Computed values

crystal & space group & theory & enthalpy of formation [eV atom⁻¹] \\
\hline
trigonal BaCl6NaNp & P-31c & r2SCAN+U & -2.5 \\